{"compound": "Au3CuAg2", "space_group": "C2/m", "system": "+1.5% uniaxial strain along [010]", "method": "EAM (force field)", "remark": "without LO-TO splitting", "highest Γ-point phonon frequency [1/cm]": 167}
{"compound": "monoclinic Pt2InF8", "space_group": "C2/m", "system": "+3% biaxial strain in the (010) plane", "method": "r²SCAN", "average DOS within approximately ±0.4 eV of the Fermi level [states/eV per atom]": 0.212}
{"compound": "fluorite-type SnO2", "observed": "SnO2 (tetragonal, P42/mnm): formation enthalpy = -580.7 kJ/mol (298 K)", "method": "PBEsol", "ΔEf [eV atom⁻¹]": -1.53}
{"compound": "cubic K2ZrWO6", "space_group": "Fm-3m", "method": "LDA", "computed Eg [eV]": 1.92}